Calculated properties

1. amorphous Ga-Zn mixed oxide with a molar Ga-to-Zn ratio of 1:1, O atom (bonded to 2 Ga and 1 Zn; 2.62 Å from the defect) at interstitial H (charge -1; as a hydroxyl; nearest metals Zn at 2.2 Å, Zn at 2.5 Å, Ga at 2.7 Å, Ga at 2.8 Å and Ga at 3.0 Å): DFT-r2SCAN (remark: such values missed their lab check; a learned potential made the glass; metals trap two of the electrons) quadrupole coupling C_Q of ¹⁷O 4.87 MHz, field-gradient asymmetry η 0.09
2. aqueous [Ru(C2O4)(OH)(H2O)3]⁻, octahedral, singlet, ligand bound by 2 carboxyl O; ligand, in any protonation state: oxalate: ωB97M-V/SMD//B3LYP-D4 with no outer waters HOMO energy -7.020 eV, LUMO energy (may be a diffuse state) 0.682 eV, continuum solvation energy -439.2 kJ/mol, dipole moment (about the center of mass) 21.50 D
3. amorphous In-Zn oxide (In:Zn = 1:3), O atom (bonded to 2 In and 1 Zn; 3.44 Å from the defect) at an O vacancy (charge 0; the missing O was bonded to 2 In and 1 Zn; nearest metals Zn at 1.2 Å, In at 1.9 Å, In at 2.1 Å, Zn at 3.2 Å and Zn at 3.4 Å): DFT-r2SCAN (remark: such values missed their lab check; a learned potential made the glass) quadrupole coupling C_Q of ¹⁷O 4.57 MHz, field-gradient asymmetry η 0.28
4. tetragonal (P42/nmc) ZrO2 with Al on 12.5% of the cation sites and compensating vacancies on 3.12% of the O sites, clamped to the polar phase's (001) plane at 0% biaxial strain, in its own lowest orientation, one quasi-random Zr28Al4O62 cell: DFT-PBEsol (remark: the same calculation in r2SCAN+rVV10 missed its lab check; the tetragonal cell is distorted, and is tetragonal only on average) energy relative to the monoclinic film 8.5 meV per formula unit
5. amorphous Al2O3 surface with OH at an areal density of 7.2 nm⁻², Hf atom (bonded to O and 11 C, and to O of the surface) of intact adsorbed Hf(MeCp)2Me(OMe), areal coverage of 0.45 per square nanometer: HSE06 ΔSCF on r²SCAN+rVV10 geometries (remark: its lab check passed, but had no case like this; one small patch, and a learned potential made the glass; the surface is metastable, as it has a lower form; its calibration, in a metal, may not carry over; a bond of the surface opens; less sure for a transition metal in a compound) core-level Hf 4f7/2 binding energy (from the vacuum level of the adsorbate-free surface, calibrated to one measured line) 20.64 eV
6. (111) face of bare silver, ordered monolayer of the phosphonic acid C11H25O3P (R-PO(OH)2 → RPO3H* + ½ H2, R = undecyl), areal density 3.47 nm⁻², 1-molecule supercell: rev-vdW-DF2 (remark: this kind of calculation missed its lab check) monolayer thickness (from the uncoated surface's top atom to the molecules', not counting H) 12.1 Å
7. amorphous Ga-Zn oxide (Ga:Zn = 2:1), O atom (of a hydroxyl; neighbours Ga at 1.86 Å (which has 4 O), Zn at 1.93 Å (4 O); H at 1.001 Å; 1.0 Å from the defect) at interstitial H (charge +1; as a hydroxyl; nearest metals Zn at 2.3 Å, Ga at 2.4 Å, Zn at 2.6 Å, Zn at 2.8 Å and Ga at 3.1 Å): r²SCAN with a full core hole (remark: such values missed their lab check; a learned potential made the glass) shift of the onset of the O K-edge absorption (relative to the same atom without the defect) 1.52 eV, shift of the centroid of the O K-edge absorption (relative to the same atom without the defect) 1.18 eV
8. 4H-SiC, Ru at an interstitial site (Ru_i), 4H polytype, charge -1, spin 1/2, about C1 symmetry, nucleus: Ru with 4 C at 2.00 to 2.17 Å and 6 Si at 2.16 to 2.48 Å, part of the defect and with the most spin: PBEsol on HSE06 geometries (remark: not checked against measurements) quadrupole coupling eQVzz/h of ¹⁰¹Ru 92.4 MHz
9. α-cristobalite SiO2(101) surface with 4.9 single silanol groups/nm², reaction B-O-H* + TiCl4 → B-O-TiCl3* + HCl (next cycle's ligand exchange; following O-H* + BCl3 → O-BCl2* + HCl and then O-BCl2* + H2O → O-BCl(OH)* + HCl and then O-BCl(OH)* + H2O → O-B(OH)2* + HCl; the grafted B is bonded to one O of the surface), 1.63 nm² supercell: HSE06-D3(BJ)//r²SCAN+rVV10 (remark: not checked against measurements) adsorption energy before reaction (negative if bound) -0.71 eV, reaction energy (from the separated reactants to the separated products) 0.18 eV, reaction energy (from the separated reactants to the separated products, at the best site found) -0.11 eV, reaction energy (from the separated reactants to the adsorbed products, before desorption) -0.14 eV, desorption energy of the gaseous product 0.32 eV
10. reaction Rh(Me-amd)(CO)2* + H* → Rh(CO)2* + HMe-amd* on Rh(111) precovered with 10.2 H per nm², 1.57 nm² cell, HMe-amd: N,N'-dimethylacetamidine, Me-amd: N,N'-dimethylacetamidinate: r²SCAN+rVV10//rev-vdW-DF2 (remark: the same calculation in rev-vdW-DF2 missed its lab check on clean surfaces' barriers; a ligand is bound by another atom than usual; the barrier may be far too high, as the path may not begin at the reactant's lowest pose; DFT didn't follow the whole path; the slab's lower magnetic state isn't used) activation barrier from the separately adsorbed reactants 1.26 eV
11. HF-induced splitting of Ge(OH)3-OGe(OH)3 (GeO2 model cluster) at its Ge–O bond under aqueous conditions, associative pathway, 6 additional explicit waters, etchant concentration 1 mol/L: LC-ωPBE-D3(BJ)/SMD//B3LYP-D4 (remark: this method missed its lab check) Gibbs energy barrier at 25 °C (largest rise from the reactants or any minimum reached first) 24.5 kJ/mol, log10 of the Eyring rate per bond in s⁻¹ (25 °C, 1 mol/L of etchant) 8.5
12. the aqueous equilibrium [Pt(C5H7O2)(H2O)2]⁺ ⇌ [Pt(C5H7O2)(OH)(H2O)] + H⁺, ligand, in any protonation state: acetylacetonate: DLPNO-CCSD(T)/CBS//B3LYP-D4 plus ωB97M-V/SMD solvation with no outer waters and a literature proton hydration energy (remark: the same calculation in ωB97M-V/SMD missed its lab check; the method's mean absolute error on like measurements is 4.4 log units; a structure keeps a stray imaginary mode) pKa at 25 °C 3.9
13. AlAs (space group F-43m), recoil event initiated on the aluminum sublattice, PKA coordinated by 4 As, 144-atom supercell, 0 K, recoil direction [-1 0.15 0.55], 46° from the direction to a bonded neighbor, impact parameter 1.1 Å with the As atom 4.6 Å ahead, single trajectory, PKA energy 29.7 eV: DFT-r2SCAN (remark: not checked against measurements) energy stored in the relaxed damage 11.86 eV
14. amorphous Ga-Zn mixed oxide with a molar Ga-to-Zn ratio of 5:1, mean spectrum of 8 random O atoms, no defects, quench #2, broadening = 1 eV, energy calibrated to expt. ZnO peak: r²SCAN with half a core hole (remark: not checked against measurements; a learned potential made the glass) peak cross-section of the O K-edge absorption (the only peak) 1.03 Mb
15. m-ZrO2, In incorporated on the Zr sublattice (In_Zr), charge 0, spin 1/2, about C1 symmetry, nucleus: O with 3 Zr at 2.18 to 2.30 Å and 1 In at 2.20 Å, 2.63 Å from the atom with the most spin: DFT-HSE06 (remark: a lower, rearranged state exists) isotropic ¹⁷O hyperfine coupling a -1.46 MHz, axial ¹⁷O hyperfine coupling b (A∥ = a + 2b) -4.05 MHz, quadrupole coupling eQVzz/h of ¹⁷O -1.39 MHz, field-gradient asymmetry η 0.12, net spin on the atom (in its Voronoi cell) 0.021 electrons, net p spin on the atom (in its PAW sphere) 0.020 electrons
16. the aqueous cleavage of the Ge-Si bond of Ge(SiH3)(OH)2-SiH3 (a cluster model of SiGe) by HF, 2 further explicit waters, etchant at 1 mol/L, direct path with no adduct: LC-ωPBE-D3(BJ)/SMD//B3LYP-D4 (remark: this method missed its lab check; ωB97M-V's barriers for Ge and SiGe are far above those from measured etch rates) Gibbs energy barrier at 25 °C (largest rise from the reactants or any minimum reached first) 174.0 kJ/mol, log10 of the Eyring rate per bond in s⁻¹ (25 °C, 1 mol/L of etchant) -17.7
17. Ta_Zn-doped Zn2SnO4 (P4122) at 6.25% site fraction, 1.5×10²¹ Ta/cm³, periodic supercell, dopant charge state q = 0, site next to 6 O, undoped r2SCAN cell parameters, site point group 1, SOC not included: TASK on r²SCAN geometries (remark: not checked against measurements; its carriers are neither clearly free nor bound) theoretical mean energy of the lowest minority-spin impurity band in the gap (above the valence band edge) 0.13 eV, theoretical bottom of the lowest minority-spin impurity band in the gap (above the valence band edge) 0.02 eV, theoretical top of the lowest minority-spin impurity band in the gap (above the valence band edge) 0.23 eV, filling of the lowest minority-spin impurity band in the gap 100 %, share on Ta of the lowest minority-spin impurity band in the gap 1 %, share on Ta's neighbors of the lowest minority-spin impurity band in the gap 8 %
18. W diffusion along the Σ7 (21-30)[0001] symmetric tilt grain boundary in hcp Ru: DFT-r2SCAN (remark: this method missed its lab check; may depend on the cell's width) migration barrier of the W interstitial or interstitialcy (along [4-510]) 4.08 eV
19. clean (10-10) surface of GaN, F atom (in C5HF6O2; bonded to C, and to Ga of the surface) of reacted hexafluoroacetylacetone (enol) (split into C5HF6O2 (on Ga and N) and H (on N)), areal coverage of 1.01 per square nanometer: PBEsol ΔSCF on r²SCAN+rVV10 geometries (remark: its lab check passed, but had no case like this; other products may be lower) core-level F 1s binding energy (from the vacuum level of the adsorbate-free surface, calibrated to one measured line) 692.51 eV
20. amorphous In-Zn oxide (In:Zn = 1:2), In atom (neighbours O at 2.07, 2.08, 2.10 and 2.13 Å; nearest metal Zn at 3.12 Å; 2.37 Å from the defect) at an O vacancy with one H 2.4 Å away (charge 0; as H on metal; the missing O was bonded to 2 In and 1 Zn; the metals nearest to the vacant site are In at 1.8 Å, Zn at 1.8 Å, In at 2.4 Å, In at 3.1 Å and Zn at 3.7 Å): HSE06 on r²SCAN geometries (remark: a learned potential made the glass; this form is never the stable one in HSE06) net s spin on the atom (in its PAW sphere) 0.002 electrons, net p spin on the atom (in its PAW sphere) 0.001 electrons, net d spin on the atom (in its PAW sphere) 0.001 electrons
21. Pd3Be (space group Cmcm), averaged over orientations, single crystal with fully diffuse surfaces: RPBE + a Boltzmann size-effect model (remark: not checked against measurements; its bulk resistivity comes from a calculation that missed its lab check) thin-film resistivity at 295 K (5 nm thick) 18.4 μΩ cm, thin-film resistivity at 295 K (10 nm thick) 12.8 μΩ cm, thin-film resistivity at 295 K (20 nm thick) 9.64 μΩ cm, thin-film resistivity at 295 K (50 nm thick) 7.66 μΩ cm
22. subsurface C interstitial in Al-terminated γ-TiAl(110), indices of the four-atom cell, 1.5 C atoms/nm², most stable site up to 2.15 Å deep: r²SCAN+rVV10 on rescaled rev-vdW-DF2 geometries (remark: the same calculation in rev-vdW-DF2 missed its lab check on pure metals; the slab may have a lower magnetic state) absorption energy (C taken from gaseous CH4 minus 2 H2, negative if exothermic) 0.42 eV, energy relative to C on the surface -0.93 eV
23. gas-phase oxygen transfer Ir(Me-amd)(CO)2 + N2O → IrO(Me-amd)(CO)2 + N2, Me-amd: N,N'-dimethylacetamidinate: transition-state theory with Eckart tunneling on ωB97M-V//ωB97X-D3(BJ) (remark: this method missed its lab check on rates; spin-contaminated; a far lower saddle may exist) log10 of the rate constant in cm³ molecule⁻¹ s⁻¹ (100 °C, high-pressure limit) -36.2, log10 of the rate constant in cm³ molecule⁻¹ s⁻¹ (200 °C, high-pressure limit) -31.5, log10 of the rate constant in cm³ molecule⁻¹ s⁻¹ (300 °C, high-pressure limit) -28.3, log10 of the rate constant in cm³ molecule⁻¹ s⁻¹ (400 °C, high-pressure limit) -26.0
24. a-HfO2/a-In3GaZn2O8 stack, interstitial O (charge -2; 2.7 Å into the amorphous HfO2 from the interface; nearest its centre are O at 0.0 Å, Hf at 2.1 Å and Hf at 2.1 Å) in a stack: PBEsol on HSE06 geometries (remark: atoms' shifts narrowly missed their lab check; one small model of the interface; includes a wider rearrangement of the stack; atoms move off their sites) initial-state Hf 4f binding-energy shift caused by the defect (mean over 2 atoms 2.1 Å from the defect's centre) -0.38 eV, initial-state Hf 4f binding-energy shift caused by the defect (one atom 2.3 Å from the defect's centre) -0.66 eV, initial-state O 1s binding-energy shift caused by the defect (one atom 2.6 Å from the defect's centre, the lower in value of 2 sorts there) -0.47 eV, initial-state O 1s binding-energy shift caused by the defect (one atom 2.6 Å from the defect's centre, the higher in value of 2 sorts there) -0.31 eV, initial-state O 1s binding-energy shift caused by the defect (one atom 2.7 Å from the defect's centre, the lower in value of 2 sorts there) -0.87 eV, initial-state O 1s binding-energy shift caused by the defect (one atom 2.7 Å from the defect's centre, the higher in value of 2 sorts there) -0.42 eV
25. a single Sb adatom on bare ZrN(100): transition-state theory on RPBE with r²SCAN+rVV10's prefactor (remark: the same calculation in r2SCAN+rVV10 missed its lab check on barriers; the program warned about an electronic state) rate per path of hopping in the easiest direction (25 °C) 3.1 s⁻¹, rate per path of hopping in the easiest direction (100 °C) 820 s⁻¹, rate per path of hopping in the easiest direction (250 °C) 480000 s⁻¹, rate per path of hopping in the easiest direction (400 °C) 1.6e+07 s⁻¹
26. SiGe (F-43m) with V on 1.56% of the Ge sites (3.7×10²⁰ cm⁻³), ordered alloy, periodic array of neutral dopants, at the undoped r2SCAN lattice, no spin-orbit coupling: LAK on r²SCAN geometries (remark: not checked against measurements) mean energy of the minority-spin V d level in the conduction band (above the valence band edge) 2.13 eV, bottom of the minority-spin V d level in the conduction band (above the valence band edge) 1.73 eV, top of the minority-spin V d level in the conduction band (above the valence band edge) 2.53 eV, filling of the minority-spin V d level in the conduction band 0.0 %, share on V of the minority-spin V d level in the conduction band 31 %
27. the aqueous oxidation of the Si-B bond of Si(OH)3-BH3⁻ (a cluster model of boron-doped silicon) by HO2⁻, 3 further explicit waters, etchant at 1 mol/L, one-step oxidation: ωB97M-V/SMD//B3LYP-D4 (remark: this method missed its lab check; continuum solvation is poor at so high a charge) Gibbs energy barrier at 25 °C (largest rise from the reactants or any minimum reached first) 84.6 kJ/mol, log10 of the Eyring rate per bond in s⁻¹ (25 °C, 1 mol/L of etchant) -2.0, log10 of the second-order Eyring rate constant per bond in L mol⁻¹ s⁻¹ (25 °C, dilute limit) -2.0
28. Be (space group P63/mmc), pure shear stress on the (10-10) plane in the [-12-10] direction: RPBE true shear stress (at 1.4% shear strain) 1.89 GPa, true shear stress (at 3.5% shear strain) 4.64 GPa, true shear stress (at 7% shear strain) 8.73 GPa, true shear stress (at 10.5% shear strain) 11.8 GPa, true shear stress (at 12.2% shear strain) 12.9 GPa, true shear stress (at 14% shear strain) 13.6 GPa
29. elementary step Al(C2H5)3* → Al(C2H5)2* + C2H5* on Al3Sc(111) (Al/Sc termination) precovered with 2.5 Cp per nm², surface cell area 2.03 nm²: rev-vdW-DF2 (remark: this method missed its lab check on clean surfaces' barriers; the clean surface's cell may differ in width) energy of the transition state less that on the clean surface, both relative to the gas 0.52 eV
30. bixbyite In2O3 (space group Ia-3), defect pair of an O self-interstitial and H at an interstitial site (O_i–H_i), total spin moment of 1 μB in the +2 charge state and 0 μB in the +1 charge state, with a metastable structure in the +2 charge state: HISS (remark: the pair isn't bound at some charges; such barriers missed their lab check, and real ones can be far lower) classical capture barrier from the configuration-coordinate curves (electron capture at charge +2) 0.27 eV
31. one Ne atom interacting with a free-standing 1H-WSe2 monolayer containing one V_Se on its top face: HSE06-D3(BJ) on r²SCAN+rVV10 geometries (remark: r2SCAN+rVV10 missed its lab check on the few such cases measured; new bonds form within the sheet) energy relative to the free gas (in its well within the opening) 2.44 eV
32. solid Lu(C13H28N3)3 (C13H28N3 has SMILES CC(C)N=C([N-]C(C)C)N(C(C)C)C(C)C), molecular solid, P21/c, 4 f.u. per primitive cell, assumed isostructural with the cerium analogue: r²SCAN-D4//rev-vdW-DF2 (remark: the same calculation in rev-vdW-DF2 missed its lab check on differences between like compounds) static sublimation energy (no vibrations) 151.4 kJ/mol, sublimation enthalpy at 298 K (estimated as the static energy minus 2RT) 146.4 kJ/mol, D4 dispersion part of the static sublimation energy 119.0 kJ/mol